wolframite-type iron orthoniobate (ε_biax = -1% in the (001) plane) was studied in r²SCAN, where its direction-averaged hole mass m_h (harmonic mean) equals 1.523 mₑ, its maximum local spin moment equals 4.125 μB, its strain energy per atom equals 2.452 meV atom⁻¹ and its average in-plane stress (tensile positive) equals -3.358 GPa.